Computed values

| formula | symmetry | case | functional | net spin on all the Al atoms [electrons] | net spin on all the Mo atoms [electrons] | net spin on all the O atoms [electrons] |
|---|---|---|---|---|---|---|
| alpha-aluminum(III) oxide | R-3c | Mo substitutional on Al (MoAl), q = -1, S = 1, approximate C3 symmetry | r²SCAN on HSE06 geometries | 0.04 | 1.59 | 0.37 |